Calculated properties

| Compound | Space group | Case | Method | Remark | Result |
|---|---|---|---|---|---|
| perovskite calcium metaplumbate | - | (100) face, 11.8 Å film | LDA | doubtful: it includes the strain energy of another functional's geometry | γ_surf 1.3 J m⁻² |
| TiNb7 | I4/mmm, no. 139 | Zr-on-Nb substitution (site 1 of 3), 1 in 28 | r2SCAN+SOC | - | near-Fermi-level density of states (DOS, window half-width ≈ 0.4 eV) 1.475 states/eV per atom |